Compound; Symmetry; Method; Remark; Formation energy from the elements [eV/atom]; observed
ordered Sn0.75Ge0.25Se; R3m; PBEsol; -; -0.4; -
Ir4In3Sn3; P2/m; LDA; doubtful: it includes the strain energy of another functional's geometry; -0.2; -
ZrS2; R-3m; rev-vdW-DF2; -; -1.7; ZrS2 (hexagonal, P-3m1): formation enthalpy -577.4 kJ/mol, or -1.995 eV/atom (298 K)
Fe5Mn3; I4/mmm; r2SCAN; doubtful; 0.2; -
Mn4Co8Pb3Si; R-3m; PBEsol; -; 0.1; -
TiNbMn4; F-43m; r2SCAN; doubtful; 0.0; -
NiNb2S4Se2; C2/m; LDA; doubtful: it includes the strain energy of another functional's geometry; -1.0; -
Zr2SnS6; P-3m1; rev-vdW-DF2; -; -1.3; -
La4In5S13; Pbam; HSE06; doubtful: it includes the strain energy of another functional's geometry; -1.4; -
Ga7PAs6; R3m; PBEsol; -; -0.3; -
K3Mg2F7; I4/mmm; PET-MAD-S 1.6 (machine-learned potential); -; -3.5; -
VRh7; P-6m2; r²SCAN+rVV10; -; -0.2; -
Nb3S; Pm-3n; HSE06; -; -0.3; -
Nb5Mo; P4/mmm; RPA@r²SCAN; -; 0.0; -
PdNiInSn; P4mm; r2SCAN; -; -0.2; -
Sn4GeS4Se; R3m; N12; -; -0.3; -
Fe5Ge; P4/mmm; AM05; doubtful: it includes the strain energy of another functional's geometry; 0.0; -
Sr2AgSb; Fm-3m; RPA@r²SCAN; -; -0.8; -
Mn2PtPdNi2; P4/mmm; HSE06; -; -0.4; -
V6MoFe; Pm-3; SCAN+rVV10; -; 0.0; -
Ga4Fe4N; I4/mmm; PBEsol; -; 0.1; -
Zr5Se3S; Cm; LDA; doubtful: it includes the strain energy of another functional's geometry; -1.3; -
K2SiAsP; Ima2; PBEsol; -; -0.5; -
TiNi6Ga; P4/mmm; PBEsol; -; -0.4; -
Au2CuSn4; R-3m; BEEF-vdW; -; -0.1; -
AuC4P3; Ima2; rev-vdW-DF2; -; 0.9; -
Sc9Al3O2; P-3m1; rMS-RPBEl; doubtful: it includes the strain energy of another functional's geometry; -1.0; -
Fe5Ga2Pb; I4/mmm; PBEsol; -; 0.1; -
Hg2Mg4SeTe5; P3m1; HSE06; -; -0.8; -
Mn4CuGaC2; P-6m2; r2SCAN; -; -0.1; -
HfNb3Co8Ru4; Pm-3m; rMS-RPBEl; doubtful: it includes the strain energy of another functional's geometry; 0.0; -
WGaI6; F-43m; PBEsol+SOC; -; -0.2; -